## CH3CH(CH2)NC(CH2)NC(CH3)CH3* → CH3CH(CH2)NC(CH2)N* + CH3CCH3* on Ni/Si-terminated NiSi(111)
RPBE//rev-vdW-DF2 results
remark: not checked against measurements; the surface itself rearranges
surface reaction energy ΔE, each adsorbate in its own cell: -0.36 eV

## elementary step CH2CHCH* → CHCHCH* + H* at the Al/Co-terminated (110) surface of CoAl
optB88-vdW//rev-vdW-DF2 results
remark: not checked against measurements
surface reaction energy ΔE, each adsorbate in its own cell: -0.18 eV

## fluorine abstraction from adsorbed Al(CH3CH(CH2)CH3)2F by the aluminum/nickel-terminated (110) face of NiAl to leave Al(CH3CH(CH2)CH3)2 and F on the surface
rev-vdW-DF2 results
remark: this method puts whole depositions too far uphill
surface reaction energy ΔE, each adsorbate in its own cell: 0.63 eV

## H-terminated Si0.5Ge0.5(100)-(2×1) with one H per dimer atom, etch step (*Ge)(*Si)SiH2 + H(g) → (*Ge)SiH3 + *Si• (H• breaking the Si-Si back bond; once the site has reacted with 1 H2), at a site with one Si that starts bonded to H at 1.49, H at 1.49, Si at 2.35 and Ge at 2.39 Å, whose 2.35 Å bond breaks, 1.22 nm² cell
HSE06-D3(BJ)//r²SCAN+rVV10 with a ωB97M-V cluster correction results
remark: not checked against measurements; one random arrangement of the alloy
E(product) − E(separated reactants): -1.10 eV

## the reaction CH2NH* → CH2* + NH* on Ru(10-15)
r²SCAN+rVV10//rev-vdW-DF2 results
remark: not checked against measurements
surface reaction energy ΔE, each adsorbate in its own cell: -0.48 eV

## amorphous Si3N4 film surface with NH2 and NH site densities of 4.3 and 4.3 nm⁻², respectively, reaction [C3H6Cl2Si]H* + RuO4 → [C3H6Cl2Si]ORuO2(OH)* at a full inhibitor layer of trichloro(propyl)silane (bound by Si(nPr)Cl3 + H* → SiC3H7Cl2* + HCl; 2.6 per nm²), less one molecule per cell,, 1.16 nm² surface unit cell
optB88-vdW//r²SCAN+rVV10 results
remark: not checked against measurements; its edge-sharing tetrahedra may be unusually reactive; one patch of a glass that a learned potential made; the slab has a lower form
ΔE_r for forming the adsorbed products from the non-interacting reactants: -0.90 eV

## Hf2Si2O5N2 in non-crystalline form, reaction Si-N + NH3 → Si-NH2 + H-N of one molecule with one Si-N bond, lowest of all such bonds tested
PBE0-D3(BJ) on r²SCAN+rVV10 geometries results
remark: the same calculation in r2SCAN+rVV10 missed its lab check on reaction energies; a learned potential made the glass; the search is unsure in glasses with a metal
reaction energy ΔE referenced to the isolated molecule and the bare glass, negative if favorable: -1.54 eV

## low-k organosilicate glass (SiCOH) with a 2:3 CH3:Si ratio (Si27C18O45H54 supercell), reaction Si-CH3 + NH3 → Si-NH2 + CH4 of one molecule with one Si-CH3 bond, for one representative 1.84 Å Si–C bond, attacked Si coordinated by 3 O and 1 C, leaving C by 3 H and 1 Si, at 109°, 110° and 113° to the breaking bond
r²SCAN+rVV10 results
remark: this method missed its lab check on reaction energies; the glass is a bond-switching model
energy of reaction (referenced to the free gas and pristine glass, with the byproduct desorbed to the gas phase, negative when favorable): -0.72 eV

## bare (110) face of molybdenum, reaction MoO2Cl2 → MoO2Cl* + Cl* at a full inhibitor layer of trichloro(propyl)silane (bound by Si(nPr)Cl3 → SiC3H7* + 3 Cl*; 2.0 per nm²), less one molecule per cell,, 1.54 nm² surface unit cell
r²SCAN+rVV10 results
remark: not checked against measurements; the inhibitors move aside, over an unknown barrier; the reference layer relaxed to a lower form
ΔE_r for forming the adsorbed products from the non-interacting reactants: -4.45 eV

## NH* + O* → OH* + N* on an Co/Si-terminated CoSi(100) slab
r²SCAN+rVV10//rev-vdW-DF2 results
remark: not checked against measurements; the energy of spin polarization is rev-vdW-DF2's; the slab's lower magnetic state isn't used
surface reaction energy ΔE, each adsorbate in its own cell: 0.34 eV

## reaction Sc(C2H5)Cp2* → Sc(C2H4)Cp2* + H* on Al/Sc-terminated Al3Sc(111)
rev-vdW-DF2 results
remark: this method puts whole depositions too far uphill
surface reaction energy ΔE, each adsorbate in its own cell: -0.07 eV

## reaction NiCp2* → Ni(Cp)* + (Cp)* on Ni-terminated δ-Ni2Si(100) (axes b < a < c)
r²SCAN+rVV10//rev-vdW-DF2 results
remark: this method puts whole depositions too far uphill
surface reaction energy ΔE, each adsorbate in its own cell: -2.49 eV

## surface reaction MoO2(NH)Cl2(ads) + H(ads) → MoO2(NH)Cl(ads) + HCl(ads) on Mo/N-terminated β-Mo2N(001)
optB88-vdW//rev-vdW-DF2 results
remark: this method puts whole depositions too far uphill; the program warned about an electronic state
surface reaction energy ΔE, each adsorbate in its own cell: 0.79 eV

## bare (110) face of tungsten, reaction MoCl5 → MoCl4* + Cl* at a full inhibitor layer of 1-hexyne (bound by BuCCH → C6H9* + ½ H2; 5.4 per nm²), less one molecule per cell,, 1.48 nm² surface unit cell
rev-vdW-DF2//r²SCAN+rVV10 results
remark: not checked against measurements; other bonds change too; the inhibitors move aside, over an unknown barrier
ΔE_r for forming the adsorbed products from the non-interacting reactants: -0.93 eV

## Si(001)-2x1:H containing one Sb atom in the subsurface position right below the reaction site, reaction H* + H* → H2(g) (recombinative desorption) at neighbouring atoms of two dimers in one row (Si-H and Si-H), surface cell area 2.36 nm²
r²SCAN+rVV10 results
remark: not checked against measurements; its electronic state is in doubt
overall reaction energy, products separated: 1.25 eV
pre-desorption reaction energy (to adsorbed products): 1.22 eV
desorption energy of the volatile product: 0.03 eV

## reaction Ir(cod)* → Ir* + cod* on Ir(111), cod: 1,5-cyclooctadiene
r²SCAN+rVV10//rev-vdW-DF2 results
remark: this method puts whole depositions too far uphill
surface reaction energy ΔE, each adsorbate in its own cell: 1.34 eV

## reaction tmeda* → CH3N(CH3)CH2CHN(CH3)CH3* + H* on Si-terminated CoSi2(111), tmeda: tetramethylethylenediamine
optB88-vdW//rev-vdW-DF2 results
remark: not checked against measurements
surface reaction energy ΔE, each adsorbate in its own cell: 0.16 eV

## SiCl2OH* dissociation to SiClOH* and Cl* on Mo/Si-terminated t-MoSi2(110)
rev-vdW-DF2 results
remark: not checked against measurements
surface reaction energy ΔE, each adsorbate in its own cell: -0.05 eV

## the reaction CH3CHI* → CH3CH* + I* on Cu(111)
RPBE//rev-vdW-DF2 results
remark: not checked against measurements
surface reaction energy ΔE, each adsorbate in its own cell: -0.68 eV

## methylated amorphous SiO2 (a model of SiOCH), with 2.8 Si-CH3 and 1.4 OH per nm², reaction O-H* + GeCl4 → O-GeCl3* + HCl, 1.45 nm² cell
ωB97M-V//r²SCAN+rVV10 with a CCSD(T) cluster correction results
remark: not checked against measurements; one patch of a glass that a learned potential made; the slab may have a lower form
ΔE_r for forming the adsorbed products from the non-interacting reactants: -0.37 eV
reaction energy to the fully separated products, referenced to the separated reactants: -0.09 eV
ΔE_des (gaseous product): 0.29 eV

## NH2N* dissociation to NH2* + N* at the (111) surface of rhodium
rev-vdW-DF2 results
remark: not checked against measurements
surface reaction energy ΔE, each adsorbate in its own cell: -1.07 eV

## reaction Ti(N(CH3)2)3(Cp)* + H* → Ti(N(CH3)2)3* + CpH* on Al-terminated Al3Ti(110)
RPBE//rev-vdW-DF2 results
remark: this method puts whole depositions too far uphill
surface reaction energy ΔE, each adsorbate in its own cell: -0.62 eV

## CCN* → CN* + C* on Al-terminated γ-TiAl(110)
r²SCAN+rVV10//rev-vdW-DF2 results
remark: not checked against measurements; the slab's lower magnetic state isn't used
surface reaction energy ΔE, each adsorbate in its own cell: 0.16 eV

## (110)-oriented rutile TiO2 whose chlorinated surface holds 2.6 terminal and 2.6 bridging Cl ligands per square nanometre, etch step *TiCl2 + *O + HF(g) + HF(g) → *TiCl2-F + *O-H + HF(g) (HF splitting its H-F bond over TiCl2 and O, with a second HF as the proton's relay), starting coordination of one Ti at the site: 4 O at 1.83, 1.84, 1.96, 2.01 Å + 2 Cl at 2.47, 2.50 Å, A_cell = 1.15 nm²
HSE06-D3(BJ)//r²SCAN+rVV10 results
remark: not checked against measurements; includes the strain of a crowded layer; other bonds change too; sensitive to the slab's thickness; the product isn't quite the equation's
energy of the separated products relative to the separated reactants: -0.44 eV
reaction energy before product desorption, relative to the separated reactants: -1.40 eV
energy to desorb the gaseous product: 0.96 eV

## step in which adsorbed TaI5 and adsorbed AlCl2 react to give adsorbed TaI4 and adsorbed AlCl2I on Al-terminated Al3Ta(110)
optB88-vdW//rev-vdW-DF2 results
remark: this method puts whole depositions too far uphill
surface reaction energy ΔE, each adsorbate in its own cell: -1.67 eV

## clean InN (11-20), reaction Ga (adatom) + In (top layer) → Ga (top layer) + In (adatom) (an adatom's exchange into the top layer), surface cell area 1.40 nm²
HSE06-D3(BJ)//r²SCAN+rVV10 results
remark: not checked against measurements; its electronic state is in doubt
reaction energy (ΔE_rxn): -1.16 eV
reaction energy for forming the product at the most favorable site found: -1.31 eV

## germanium (100) surface in the 2×1 reconstruction with one hydrogen atom at each end of every dimer, etch step (*Ge)GeF3 + HF(g) + H2O(g) → *GeH + GeF4(g) + H2O(g) (HF breaking the last Ge-Ge back bond, with H2O as the proton's relay; once the site has reacted with 2 HF), 1.28 nm² supercell
HSE06-D3(BJ)//r²SCAN+rVV10 with a ωB97M-V cluster correction results
remark: not checked against measurements; may include the relief of strain in an etched pit
E_rxn (non-interacting products minus non-interacting reactants): 0.44 eV
energy of the adsorbed products relative to the separated reactants: 0.27 eV
desorption energy E_des of both gas-phase products: 0.18 eV

## reaction Ti(N(CH3)2)2NCl* → Ti(N(CH3)2)2N* + Cl* on N/Ti-terminated TiN(100)
r²SCAN+rVV10//rev-vdW-DF2 results
remark: this method puts whole depositions too far uphill
surface reaction energy ΔE, each adsorbate in its own cell: 0.66 eV

## the reaction SiI3OC(CH3)(CHC(CH3)(O))* → SiI2OC(CH3)(CHC(CH3)(O))* + I* on Si-terminated PtSi(011) (axes b < a < c)
RPBE//rev-vdW-DF2 results
remark: not checked against measurements; a lower, chelated state may have been missed
surface reaction energy ΔE, each adsorbate in its own cell: -1.41 eV

## disordered RuO2 layer on Ru(0001), with 3.8 OH per nm² (a model of ruthenium's native oxide), reaction TiCl4 → TiCl3* + Cl*, 1.57 nm² cell
optB88-vdW//r²SCAN+rVV10 results
remark: not checked against measurements; a structure isn't fully relaxed; its electronic state is in doubt; one patch of a glass that a learned potential made; the reference surface relaxed to a lower form
energy change from isolated reactants to adsorbed products, surface annealed: -1.49 eV

## the reaction BO* → B* + O* on Al-terminated θ-CuAl2(001)
rev-vdW-DF2 results
remark: not checked against measurements
surface reaction energy ΔE, each adsorbate in its own cell: -0.71 eV

## hydroxylated rutile-SnO2(110) carrying 4.7 terminal OH nm⁻² and 4.7 bridging OH nm⁻², reaction O-H* + O-Sn(NMe2)3* → (O)2Sn(NMe2)2* + HNMe2 (later ligand exchange; following O-H* + Sn(NMe2)4 → O-Sn(NMe2)3* + HNMe2; the grafted Sn is bonded to one O and one OH of the surface), surface cell area 1.29 nm²
rev-vdW-DF2//r²SCAN+rVV10 results
remark: not checked against measurements; other bonds change too; sensitive to the slab's thickness
overall reaction energy, products separated: 0.67 eV
pre-desorption reaction energy (to adsorbed products): -0.14 eV
desorption energy of the volatile product: 0.80 eV